Computed values

chromium titanium oxide (Cr2TiO5) in #15 by r²SCAN+U => nearest neighbours (Cr–O) 1.91 Å, nearest neighbours (Ti–O) 1.91 Å
ZrSnS4 in C2/m by r²SCAN+rVV10 => elastic constant (C44) 32.0 GPa, elastic constant (C55) 22.0 GPa, elastic constant (C66) 17.3 GPa, elastic constant (C15) -5.6 GPa, elastic constant (C25) -9.8 GPa, elastic constant (C35) -26.9 GPa
cesium rubidium silver fluoride (CsRbAgF4) in #63 by r²SCAN => electrons per atom (filled shells, F 2p) 5.7, band centre from the Fermi level (filled shells, F 2p) -3.37 eV
C14H18F2N6O6 in #2 by r²SCAN+rVV10 => hole mass (at 19° from the normal to the ac plane) 12 m_e, hole mass (at 19° from a) 24 m_e